Calculated properties

BaLaBiNiO6 [P1] by r2SCAN+U and HSE06 (remark: signs depend on the cell's orientation) → piezoelectric stress coefficient (e31) -0.21 C/m², piezoelectric stress coefficient (e32) 0.17 C/m², piezoelectric stress coefficient (e33) -0.13 C/m², piezoelectric stress coefficient (e34) 0.19 C/m², piezoelectric stress coefficient (e35) -0.28 C/m², piezoelectric stress coefficient (e36) -0.02 C/m²
Nb₃TeI₇ [P3m1] by r2SCAN+rVV10 and r2SCAN (remark: signs depend on the cell's orientation) → piezoelectric stress coefficient (e15) 0.03 C/m², piezoelectric stress coefficient (e22) 0.13 C/m², piezoelectric stress coefficient (e31) -0.02 C/m², piezoelectric stress coefficient (e33) 0.25 C/m²
Mg₃B₇O₁₃F [R3c] by r2SCAN (remark: signs depend on the cell's orientation) → piezoelectric stress coefficient (e15) -0.09 C/m², piezoelectric stress coefficient (e22) 0.20 C/m², piezoelectric stress coefficient (e31) 0.06 C/m², piezoelectric stress coefficient (e33) 0.52 C/m²
TbNi(SO₄)(OH)₃ [P2₁2₁2₁] by r2SCAN+U and HSE06 (remark: signs depend on the cell's orientation) → piezoelectric stress coefficient (e14) -0.12 C/m², piezoelectric stress coefficient (e25) -0.11 C/m², piezoelectric stress coefficient (e36) -0.06 C/m²
Al₂SiSe [I4̄2d] by r2SCAN (remark: signs depend on the cell's orientation) → piezoelectric stress coefficient (e14) 0.21 C/m², piezoelectric stress coefficient (e36) 0.18 C/m²
Ba₂S₃ [I4₁md] by r2SCAN+rVV10 and r2SCAN (remark: signs depend on the cell's orientation) → piezoelectric stress coefficient (e15) -0.65 C/m², piezoelectric stress coefficient (e31) -0.17 C/m², piezoelectric stress coefficient (e33) 0.13 C/m²
VP₂O₇ [P2₁] by r2SCAN+U and HSE06 (remark: signs depend on the cell's orientation) → piezoelectric stress coefficient (e14) 0.01 C/m², piezoelectric stress coefficient (e16) 0.07 C/m², piezoelectric stress coefficient (e21) -0.43 C/m², piezoelectric stress coefficient (e22) -0.01 C/m², piezoelectric stress coefficient (e23) -0.40 C/m², piezoelectric stress coefficient (e25) -0.07 C/m²
BaAu₂GeS₄ [I222] by r2SCAN+rVV10 and r2SCAN (remark: signs depend on the cell's orientation) → piezoelectric stress coefficient (e14) 0.08 C/m², piezoelectric stress coefficient (e25) -0.19 C/m², piezoelectric stress coefficient (e36) -0.09 C/m²
Ba₂RuO₅ [I4mm] by r2SCAN (remark: signs depend on the cell's orientation) → piezoelectric stress coefficient (e15) -0.22 C/m², piezoelectric stress coefficient (e31) -0.45 C/m², piezoelectric stress coefficient (e33) -1.11 C/m²
BeSiAsP [Cc] by r2SCAN (remark: signs depend on the cell's orientation) → piezoelectric stress coefficient (e11) -0.06 C/m², piezoelectric stress coefficient (e12) -0.03 C/m², piezoelectric stress coefficient (e13) -0.03 C/m², piezoelectric stress coefficient (e15) 0.18 C/m², piezoelectric stress coefficient (e24) -0.18 C/m², piezoelectric stress coefficient (e26) 0.01 C/m²
Tl₃VSe₄ [I4̄3m] by r2SCAN+rVV10 and r2SCAN (remark: signs depend on the cell's orientation) → piezoelectric stress coefficient (e14) -0.55 C/m²
BaIn(BF₄)F₂ [P1] by r2SCAN (remark: signs depend on the cell's orientation) → piezoelectric stress coefficient (e31) -0.21 C/m², piezoelectric stress coefficient (e32) -0.15 C/m², piezoelectric stress coefficient (e33) 0.13 C/m², piezoelectric stress coefficient (e34) -0.07 C/m², piezoelectric stress coefficient (e35) 0.10 C/m², piezoelectric stress coefficient (e36) -0.06 C/m²